Calculated properties

We ran PET-OMat-S (machine-learned potential) on Mg3Cu3S5Se (P3m1) and found that its ΔH$_{f}$ is -0.7 eV atom⁻¹.
We ran DFT-LDA on Cu2O (Pn-3m) (remark: doubtful: it includes the strain energy of another functional's geometry) and found that its ΔH$_{f}$ is -0.5 eV atom⁻¹. When it is measured, the formation enthalpy is -168.6 kJ/mol, or -0.5825 eV/atom (cubic).
When HfPtS4 (P2/m) is calculated with DFT-LDA (remark: doubtful: it includes the strain energy of another functional's geometry), the ΔH$_{f}$ is -1.0 eV atom⁻¹.
We ran r2SCAN meta-GGA on Hf$_{3}$Si$_{3}$Ti$_{2}$ (P6$_{3}$/mcm) and found that its ΔH$_{f}$ is -0.9 eV atom⁻¹.
When AlAsInN (P3m1) is calculated with DFT (PBEsol), the ΔH$_{f}$ is -0.2 eV atom⁻¹.
We ran PW91 on galena (PbS) and found that its ΔH$_{f}$ is -0.6 eV atom⁻¹. In experiments on it, the formation enthalpy is -100.4 kJ/mol (298 K).
We ran PBE+D3(BJ) on Al2GaN2As (P3m1) and found that its ΔH$_{f}$ is -0.7 eV atom⁻¹.
We ran AM05 on AuBi$_{2}$PdSn$_{6}$ (C2) (remark: doubtful: it includes the strain energy of another functional's geometry) and found that its ΔH$_{f}$ is -0.2 eV atom⁻¹.
We ran DFT-LDA on La$_{3}$O$_{6}$Y (P3m1) and found that its ΔH$_{f}$ is -3.8 eV atom⁻¹.
We ran DFT (PBE) on ordered Hg$_{0.5}$Zn$_{0.5}$S (P3m1) and found that its ΔH$_{f}$ is -0.4 eV atom⁻¹.
When CuZn2ScS4 (I-42m) is calculated with PET-MAD-S 1.6 (machine-learned potential), the ΔH$_{f}$ is -1.2 eV atom⁻¹.
We ran r2SCAN meta-GGA on CoP (P6$_{3}$/mmc) and found that its ΔH$_{f}$ is -0.4 eV atom⁻¹. In experiments on CoP (Pnma), the formation enthalpy is -0.6509 eV/atom (298 K, relative to white phosphorus).
When AlO$_{6}$Sc$_{3}$ (R3) is calculated with DFT (PBEsol), the ΔH$_{f}$ is -3.4 eV atom⁻¹.
When AlInO$_{3}$ (Pm$\bar{3}$m) is calculated with r2SCAN meta-GGA, the ΔH$_{f}$ is -2.1 eV atom⁻¹.
We ran r2SCAN meta-GGA on CGePb$_{2}$ (R3m) and found that its ΔH$_{f}$ is 1.0 eV atom⁻¹.
When ordered AlSb$_{0.5}$As$_{0.5}$ (Pmn2$_{1}$) is calculated with PBE+D3(BJ), the ΔH$_{f}$ is -0.2 eV atom⁻¹.
We ran r2SCAN+D3(BJ) on ordered WSe$_{0.75}$Te$_{1.25}$ (Pm) and found that its ΔH$_{f}$ is -0.2 eV atom⁻¹.
We ran DFT (PBE) on TiTaC2 (R-3m) (remark: doubtful: it includes the strain energy of another functional's geometry) and found that its ΔH$_{f}$ is -0.8 eV atom⁻¹.
When HfLi$_{2}$O$_{3}$ (C2/c) is calculated with DFT (PBE) (remark: doubtful: it includes the strain energy of another functional's geometry), the ΔH$_{f}$ is -2.8 eV atom⁻¹. In experiments on it, the formation enthalpy is -1774 kJ/mol (monoclinic, 298 K).
We ran DFT (PBEsol) on NbW$_{3}$ (R$\bar{3}$m) and found that its ΔH$_{f}$ is 0.5 eV atom⁻¹.
We ran SevenNet-l3i5 (machine-learned potential) on Ba$_{2}$Cl$_{2}$CsP (P$\bar{6}$m2) and found that its ΔH$_{f}$ is -1.8 eV atom⁻¹.
When SnGeSSe3 (P3m1) is calculated with r2SCAN+rVV10 (remark: doubtful: it includes the strain energy of another functional's geometry), the ΔH$_{f}$ is -0.3 eV atom⁻¹.
We ran DFT (PBEsol) on Al$_{2}$BaO$_{6}$Ti (P4/mmm) and found that its ΔH$_{f}$ is -2.7 eV atom⁻¹.
We ran rev-vdW-DF2 on GaB5N6 (P-62m) and found that its ΔH$_{f}$ is -1.0 eV atom⁻¹.
We ran DFT (PBE) on S$_{2}$TaTe$_{2}$W (P3m1) (remark: doubtful: it includes the strain energy of another functional's geometry) and found that its ΔH$_{f}$ is -0.5 eV atom⁻¹.
When ordered In$_{0.5}$Al$_{0.5}$Sb$_{0.5}$As$_{1.5}$ (Imm2) is calculated with r2SCAN meta-GGA, the ΔH$_{f}$ is -0.1 eV atom⁻¹.
We ran PBE+U on GdNi$_{4}$Sn$_{2}$ (P4$_{2}$/mnm) and found that its ΔH$_{f}$ is -0.3 eV atom⁻¹.
When BaBiFS$_{2}$ (P4/nmm) is calculated with PBE+D3(BJ), the ΔH$_{f}$ is -1.9 eV atom⁻¹.
When As$_{4}$Cs$_{2}$GeZn$_{3}$ (C222) is calculated with PET-OMat-S (machine-learned potential), the ΔH$_{f}$ is -0.3 eV atom⁻¹.
When Nb$_{2}$O$_{8}$TaW (Cmm2) is calculated with DFT (PBE) (remark: doubtful: it includes the strain energy of another functional's geometry), the ΔH$_{f}$ is -2.3 eV atom⁻¹.
We ran PBE+U on BiNiO$_{6}$W (C2/m) and found that its ΔH$_{f}$ is -1.6 eV atom⁻¹.
We ran PET-MAD-S 1.6+D3(BJ) (machine-learned potential) on Hf3ZrS6Se2 (Pm) and found that its ΔH$_{f}$ is -1.8 eV atom⁻¹.